clean TiN(100) vs. amorphous Si₃N₄ (4.3 NH₂/nm², 4.3 NH/nm²), initial uptake of tricarbonyl(trimethylenemethane)ruthenium after the inhibitor trimethoxy(propyl)silane (100 Pa; a layer with a one-molecule gap in each cell wherever it stays), P_prec = 10 Pa by transition-state theory on optB88-vdW//r2SCAN+rVV10 (no better than guessing on published processes) (remark: r2SCAN+rVV10 missed its lab check on sticking probabilities; first steps on ideal surfaces, not a film's selectivity; one patch of a glass that a learned potential made; the limits are for a further step that takes 1 s or no time; the slab has a lower form; this approach missed its lab check on selectivity) -> lower-bound log₁₀ uptake-rate ratio, TiN(100)/Si₃N₄, at 150 °C -0.6, lower-bound log₁₀ uptake-rate ratio, TiN(100)/Si₃N₄, at 250 °C 1.6, lower-bound log₁₀ uptake-rate ratio, TiN(100)/Si₃N₄, at 350 °C -0.8, upper end of the estimated range of log10 of the TiN(100)-to-Si₃N₄ uptake rate ratio at 150 °C 11.8, upper end of the estimated range of log10 of the TiN(100)-to-Si₃N₄ uptake rate ratio at 250 °C 11.2, upper end of the estimated range of log10 of the TiN(100)-to-Si₃N₄ uptake rate ratio at 350 °C 9.0